DFT results

formula & space group & system & theory & remark & local spin population from Voronoi analysis [electrons] \\
\hline
C & Fd-3m & interstitial C, charge -1, spin 1/2, about C2v symmetry, nucleus: C with 4 C at 1.41 to 1.58 Å, 1.41 Å from the atom with the most spin, mean of 2 alike & r2SCAN on HSE06 geometries & - & -0.007 \\
4H-SiC & P63mc & F on C's site next to interstitial O, 4H polytype, charge 0, spin 1/2, on the quasi-cubic site of C, about Cs symmetry, nucleus: Si with 4 C at 1.89 to 1.91 Å, 3.15 Å from the atom with the most spin & DD-PBE0 on HSE06 geometries & probably depends on the cell's size & 0.016 \\
elemental silicon-I & - & carbon-nitrogen pair (C_i–N_i), charge 0, spin 1/2, about Cs symmetry, nucleus: Si with 4 Si at 2.33 to 2.36 Å, 5.14 Å from the atom with the most spin, mean of 2 alike & PBEsol on HSE06 geometries & - & 0.016 \\
zinc-blende InP & F-43m & vacancy of P, charge +2, spin 1/2, about C3v symmetry, nucleus: P with 4 In at 2.51 to 2.59 Å, 2.51 Å from the atom with the most spin, mean of 3 alike & r2SCAN on HSE06 geometries & this charge is never the stable one & 0.021 \\